Simulation summary

TaOF3 in Cmcm / HSE06 / clamped-ion dielectric permittivity ε(∞) 2.39 / frequency of the lowest-lying optic mode at the zone centre -18 cm-1 / highest Γ-point phonon frequency including LO–TO splitting 924 cm-1
CaHF in F-43m, No. 216 / r2SCAN / slope of wavenumber versus pressure for the highest mode at the Brillouin zone centre 15.92 cm⁻¹ per GPa / −∂ln ω/∂ln V of the highest-frequency phonon at Γ 1.13 / pressure coefficient of the highest-frequency Raman-active mode 15.92 cm⁻¹ per GPa / γ_min for Γ-point modes with ω > 50 cm⁻¹ 1.13 / hydrostatic bulk modulus 66 GPa / frequency of the highest optical mode at q = 0 neglecting LO–TO splitting 922 cm-1
TaRh2B2 in P31 / r2SCAN / current spin polarisation (positive for majority spin) 0.0 % / minimum plasma frequency over all directions 1.66 eV / highest Drude plasma frequency along any direction 1.89 eV / ρλ product 33.4 10⁻¹⁶ Ω m² / ρλ along the best axis 29.6 10⁻¹⁶ Ω m² / ρλ figure of merit along the least favorable axis 35.8 10⁻¹⁶ Ω m²
NaNbTe2 in P-6m2, No. 187 / r²SCAN+rVV10 / ΔHf -0.75 eV per atom
Y2MgAl3 in R-3m, No. 166 / r2SCAN / solar absorptivity of a planar surface 41 % / localized surface plasmon resonance quality factor −ε1/ε2 at 555 nm 0.24 / reflectance (555 nm) 60 % / T_vis (daylight, 10 nm thick film) 19 % / reflectance contrast between polarisations at 555 nm 0 points / ratio of the second-largest to the largest principal plasma energy 1
Ba2SrSn2O7 in I4/mmm, No. 139 / r2SCAN / V/N 15.1 Å³/atom
Y3ZrH12 in P-6m2, No. 187 / a learned potential, on a structure that the potential relaxed and DFT didn't / volume after relaxation with a machine-learning interatomic potential instead of DFT 8.80 Å³/atom / E_f (MLIP energy and geometry, not DFT-relaxed) -0.593 eV per atom / ΔE_MLIP vs. competing phases (MLIP-relaxed, not DFT-relaxed) 34 meV per atom
LiZnP in F-43m, No. 216 / DD-RSH-CAM with spin-orbit coupling / calculated energy gap 2.00 eV [observed: band gap = 2.04 eV (half-Heusler)]
Sr2TiO3(TeO3) in R3, No. 146 / r²SCAN with independent particles and HSE06's gap / ion-clamped dielectric constant within the independent-particle approximation (IPA) 4.44 / V-number 20.0 / difference in optical absorption threshold between polarizations 0.02 eV / theoretical maximum solar cell efficiency for a film 500 nm thick 0.0 % / linear absorption coefficient at a wavelength of 589 nm 0.00 per μm
alpha-Zn2V2O7 / r²SCAN+rVV10 / ΔHf -2.26 eV per atom
MgBeC in P6_3/mmc, No. 194 / r2SCAN / total magnetic moment per atom 0.00 μ_B/atom
Ni5Be3Si4 in R-3m, No. 166 / r2SCAN / V/N 10.9 Å³/atom
ScOCl in P4/nmm, No. 129 / r2SCAN / total magnetic moment per atom 0.00 μ_B/atom
NbAs in P-6m2, No. 187 / r2SCAN / r2SCAN electron-phonon resistivity at room temperature in the lowest-resistivity direction 15.31 μΩ-cm / ρ_max/ρ_min over crystal directions in r2SCAN 2.63 / Ziman resistivity ρe-ph at T = 77 K (r²SCAN) 2.88 μΩ-cm / temperature coefficient of resistivity (TCR) due to electron-phonon scattering at room temperature, calculated with r2SCAN 0.39 % per K / electron transport lifetime τtr at room temperature (Drude model, r2SCAN) 48.6 fs / plasma energy ħω_p (r2SCAN) 1.96 eV
RbAl3Te5 in Cm, No. 8 / r2SCAN / calculated density 4.17 g cm⁻³ / E_hull (compound itself excluded from the hull) 29 meV per atom / cohesive energy 3.26 eV per atom
Ba3Sc2O5Te in P4/mmm, No. 123 / r2SCAN / m*_DOS,e 0.878 m₀ / electron effective mass in the lightest direction 0.401 m₀ / electron effective mass in the heaviest direction 0.817 m₀ / vertical energy gap from the conduction band edge to the next band up 1.75 eV / m*_DOS,h 5.092 m₀ / hole effective mass in the lightest direction 0.526 m₀